Simulation summary

Task: estimate the a learned potential, on slabs that it relaxed and DFT didn't result for ZrSnO4 [P2/c, #13].
Answer: mean surface energy of the equilibrium shape, from slabs that a learned potential relaxed and DFT didn't 1.60 J/m², share of the equilibrium shape on its main form of face, from slabs that a learned potential relaxed and DFT didn't 29 %, flatness of the equilibrium shape, from slabs that a learned potential relaxed and DFT didn't 1.06, elongation of the equilibrium shape, from slabs that a learned potential relaxed and DFT didn't 1.06 and sphericity of the equilibrium shape, from slabs that a learned potential relaxed and DFT didn't 0.94

Q: What does DFT-r2SCAN give for LiBiS2 [C2/c, #15]?
A: The electronic permittivity by r2SCAN is 10.28.